Computed values

When Mn₃CdGe₂ [P6/mmm] is calculated with DFT-PBEsol, the average DOS within approximately ±0.4 eV of the Fermi level is 0.735 states/eV per atom, the spin polarization near E_F is -23.74 %, the modulus of rigidity (Hill average) is 63.17 GPa, the Hill-averaged Young's modulus is 159.7 GPa, the C11 is 180.4 GPa and the C12 is 47.60 GPa.

We ran M11 on K2LiAgTiS4 [P1] and found that its strong-absorption onset (α = 10 μm⁻¹) is 5.859 eV, its R(589 nm) is 8.196 %, its optical constant n at 589 nm is 1.802, its k at 589 nm is 0.000, its optical constant n at 193 nm is 2.004 and its k at 193 nm is 0.030.

When the (11-20) surface of CaZnPH [P63mc] (9.9 Å film) is calculated with DFT-HSE06, the calculated smallest direct gap is 2.101 eV.

When a (110)-oriented Cd₂ZnSSe₂ surface [Cmc2₁] (slab thickness = 6.2 Å) is calculated with DFT-r2SCAN, the electron affinity (EA) is 3.7 eV.